amorphous InGaZnO4 (a-InGaZnO4), O atom (bonded to 2 In, 1 Ga and 1 Zn; to 1 In, 1 Ga and 1 Zn without the defect; 3.61 Å from the defect) at interstitial H (charge +1; as a hydroxyl; nearest metals Zn at 2.5 Å, Zn at 2.5 Å, In at 2.6 Å, In at 2.8 Å and In at 3.1 Å) by HSE06 on r²SCAN geometries (remark: such values missed their lab check; a learned potential made the glass; includes a lasting rearrangement of the glass) → ¹⁷O quadrupole coupling C_Q (eQV_zz/h) 2.74 MHz